HSE run on monoclinic HfO2 in P2_1/c, #14, lanthanum dopant on a hafnium site complexed with a lanthanum dopant on a hafnium site, charge -1, spin 1/2, about C1 symmetry, nucleus: Hf with 7 O at 2.05 to 2.24 Å, 2.15 Å from the atom with the most spin (remark: this charge is never the stable one) finished: N↑ − N↓ in the atom's Voronoi cell = -0.012 electrons, s-projected spin magnetization within the atom's PAW sphere = -0.001 electrons, PAW-sphere p spin population of the atom = -0.001 electrons, d-orbital spin population in the atom's PAW sphere = -0.013 electrons
r2SCAN on HSE06 geometries run on 4H-SiC in P63mc, Al on Si's site next to Cl on C's site, 4H polytype, charge -1, spin 1/2, on the hexagonal site of C and the quasi-cubic site of Si, about C1 symmetry, nucleus: C with 4 Si at 1.88 to 1.89 Å, 4.39 Å from the atom with the most spin, mean of 2 alike finished: N↑ − N↓ in the atom's Voronoi cell = 0.015 electrons